formula; system; functional; remark; result
Si(110) with adsorbed H covering the rest of the surface; "band of the Si-Cl stretch of Cl bonded to Si (mixed with the motion of the slab's own bonds; 2 modes per cell) at the reacting site after the step SiH2Cl2(g) → SiH2Cl* + Cl* (at two bonded surface atoms (bare Si and bare Si)), 1.3 nm² cell"; r2SCAN+rVV10; the product may have lower forms; "average interatomic distance in the bonds that stretch 2.069 angstrom; Cartesian IFC between the bonded atoms in the bond direction 14.0 eV/Å²; relative weight of the specified vibration in the band 70 %"
α-cristobalite SiO₂(101) surface with 4.9 single silanol groups per nm²; band of the C-H stretch of CH bonded to two C (5 modes per cell) at the reacting site after the step O-H* + SiPh(OMe)3 → O-SiPh(OMe)2* + MeOH, 1.6 nm² cell; PBEsol; the product may have lower forms; average interatomic distance in the bonds that stretch 1.096 angstrom